Simulation summary

ZrCl4 adsorption on the bare alpha-quartz SiO2(0001) slab capped by siloxane bridges, 0.70 intact molecules per nm²; ωB97M-V//r²SCAN+rVV10 (remark: not checked against measurements); adsorption energy, negative when adsorption is favourable: -0.45 eV